Compound  Space group  Theory  Density of states within about 0.2 eV of the Fermi energy [states/eV per atom]  Mean Fermi velocity ⟨v_F⟩ [10⁵ m/s]
1T-NbTe2  P-3m1  r2SCAN+D3(BJ)  0.628  4.560